Calculated properties

LAK with a full core hole on r2SCAN geometries predicts that an O atom (neighbours Ga at 1.87 Å (which has 4 O), Zn at 1.96 Å (4 O), Zn at 2.14 Å (4 O), Ga at 2.24 Å (5 O)) in am-InGaZnO4 (non-defective cell, melt-quench realization 6, spectrum broadened by 1 eV, photon energies calibrated using the experimental ZnO peak) (remark: not checked against measurements; a learned potential made the glass) has an absolute height of the 1st of 2 peaks in the oxygen K-edge absorption spectrum of 1.21 Mb and a σ_abs at O K-edge peak 2 of 2 of 0.36 Mb.